First-principles data

ruarsite (RuAsS) (space group #14) / r2SCAN with independent particles and HSE06's gap, where absorption reaches 1 per μm (remark: by direct transitions alone, 0.45 eV above the indirect gap) / photon energy at α = 1 × 10⁴ cm⁻¹ 2.08 eV
Fe2O(BO3) warwickite (space group #14) / r2SCAN+U with independent particles and r2SCAN+U's gap, where absorption reaches 1 per μm / photon energy at α = 1 × 10⁴ cm⁻¹ 0.96 eV
Cu2SiSe3 (space group Cc), gap: own, wavelength: 589, thickness: 500 / r2SCAN with independent particles and r2SCANh's gap, where absorption reaches 1 per μm / photon energy at α = 1 × 10⁴ cm⁻¹ 1.48 eV
trigonal Ga2Al4O9 (space group #165) / r2SCAN with independent particles and HSE06's gap, where absorption reaches 1 per μm (remark: by direct transitions alone, 0.09 eV above the indirect gap) / photon energy at α = 1 × 10⁴ cm⁻¹ 6.76 eV
CuInTeS (space group I212121) / r2SCAN with independent particles and HSE06's gap, where absorption reaches 1 per μm / photon energy at α = 1 × 10⁴ cm⁻¹ 1.05 eV
PbSb2O6-type CaSb2O6 (space group #162), gap: G0W0, wavelength: 589, thickness: 500 / r2SCAN with independent particles and G0W0's gap, where absorption reaches 1 per μm (remark: by direct transitions alone, 0.36 eV above the indirect gap) / photon energy at α = 1 × 10⁴ cm⁻¹ 6.11 eV
TiGe2O6 (space group P42/mnm), gap: own, wavelength: 589, thickness: 500 / r2SCAN with independent particles and r2SCANh's gap, where absorption reaches 1 per μm (remark: 1.28 eV above the gap) / photon energy at α = 1 × 10⁴ cm⁻¹ 4.21 eV
chalcopyrite ZnSnP2 / r2SCAN with independent particles and HSE06's gap, where absorption reaches 1 per μm / photon energy at α = 1 × 10⁴ cm⁻¹ 1.78 eV
tetragonal Ba3Sc2F12 (space group #127), gap: HSE06, wavelength: 589, thickness: 500 / r2SCAN with independent particles and HSE06's gap, where absorption reaches 1 per μm / photon energy at α = 1 × 10⁴ cm⁻¹ 8.76 eV
Magnéli phase V4O7 / r2SCAN+U with independent particles and r2SCAN+U's gap, where absorption reaches 1 per μm (remark: by direct transitions alone, 0.21 eV above the indirect gap) / photon energy at α = 1 × 10⁴ cm⁻¹ 0.49 eV
orthorhombic Cu2ZnGeTe2S2 (space group #31) / r2SCAN with independent particles and HSE06's gap, where absorption reaches 1 per μm (remark: by direct transitions alone, 0.32 eV above the indirect gap) / photon energy at α = 1 × 10⁴ cm⁻¹ 1.73 eV
tetragonal MgGa2GeN4 (space group #121) / an independent-particle absorption spectrum (r2SCAN, shifted to G0W0's gap) / photon energy at α = 1 × 10⁴ cm⁻¹ 3.85 eV / calculated absorption onset offset E_onset − Eg 0.04 eV / optical birefringence at 589 nm 0.018 / refractive index at a wavelength of 589 nm 2.20
orthorhombic Ca2CdP2 (space group #36) / r2SCAN with independent particles and HSE06's gap, where absorption reaches 1 per μm / photon energy at α = 1 × 10⁴ cm⁻¹ 2.24 eV
CuAu-ordered InAlAs2 (space group #115) / r2SCAN with independent particles and HSE06's gap, where absorption reaches 1 per μm / photon energy at α = 1 × 10⁴ cm⁻¹ 1.79 eV
orthorhombic In2Mo3O12 / r2SCAN with independent particles and HSE06's gap, where absorption reaches 1 per μm / photon energy at α = 1 × 10⁴ cm⁻¹ 5.58 eV
chalcopyrite MgSiP2 (space group I-42d) / r2SCAN+rVV10 with independent particles and HSE06's gap, where absorption reaches 1 per μm (remark: 0.89 eV above the gap) / photon energy at α = 1 × 10⁴ cm⁻¹ 2.85 eV
MgTa2O6 (space group Pbcn), gap: HSE06, wavelength: 800, thickness: 500 / r2SCAN with independent particles and HSE06's gap, where absorption reaches 1 per μm (remark: by direct transitions alone, 0.16 eV above the indirect gap) / photon energy at α = 1 × 10⁴ cm⁻¹ 6.00 eV
tetragonal InAlSb2 (space group #115) / an independent-particle absorption spectrum (r2SCAN+rVV10, shifted to HSE06's gap) / photon energy at α = 1 × 10⁴ cm⁻¹ 1.36 eV / static birefringence Δn (IPA) 0.005 / spread of the absorption onset energy E_onset between polarisations 0.18 eV / long-wavelength refractive index (IPA) 3.39 / IPA optical dielectric constant 11.47 / theoretical maximum solar cell efficiency for a film 50 nm thick 14.6 %
Cu2ZnSiS4 (space group Pmn21) / r2SCAN+rVV10 with independent particles and HSE06's gap, where absorption reaches 1 per μm / photon energy at α = 1 × 10⁴ cm⁻¹ 2.99 eV
orthorhombic MgZn2S3 (space group #36), gap: G0W0, wavelength: 589, thickness: 500 / r2SCAN+rVV10 with independent particles and G0W0's gap, where absorption reaches 1 per μm / photon energy at α = 1 × 10⁴ cm⁻¹ 4.41 eV
Cs2NaNbSe4 (space group Fddd) / r2SCAN+rVV10 with independent particles and HSE06's gap, where absorption reaches 1 per μm / photon energy at α = 1 × 10⁴ cm⁻¹ 3.02 eV
alpha-MnMoO4, gap: own, wavelength: 589, thickness: 100 / r2SCAN+U with independent particles and r2SCAN+U's gap, where absorption reaches 1 per μm / photon energy at α = 1 × 10⁴ cm⁻¹ 2.80 eV
Zn2AuF5 (space group Cmcm), gap: own, wavelength: 589, thickness: 500 / r2SCAN with independent particles and r2SCAN0's gap, where absorption reaches 1 per μm (remark: 1.14 eV above the gap) / photon energy at α = 1 × 10⁴ cm⁻¹ 4.05 eV
Sc2Mo3O12 (space group Pbcn) / r2SCAN with independent particles and HSE06's gap, where absorption reaches 1 per μm (remark: by direct transitions alone, 0.12 eV above the indirect gap) / photon energy at α = 1 × 10⁴ cm⁻¹ 5.27 eV